When a recoiling As atom in ordered In0.5Ga0.5As (single 13.1 eV PKA trajectory in CuAu-ordered zinc blende, 144-atom cell, T = 0 K, struck atom bonded to 2 Ga and 2 In, kick [1 -0.47 -0.69] at 56° from the nearest bond, line passing 1.2 Å from the In atom 4.8 Å ahead) is calculated with r²SCAN molecular dynamics, the distance of the struck atom from its site (at 61.86 fs) is 2.93 Å, the distance of the struck atom from its site (at 89.78 fs) is 3.66 Å, the distance of the struck atom from its site (at 136.16 fs) is 4.48 Å, the distance of the struck atom from its site (at 203.66 fs) is 5.19 Å, the distance of the struck atom from its site (at 300.84 fs) is 5.89 Å and the distance of the struck atom from its site (at 450.84 fs) is 5.61 Å.